Calculated properties

## mercury chromium sulfide (space group Fd-3m)
r²SCAN0 results
remark: without LO-TO splitting
highest zone-center phonon: 400 cm-1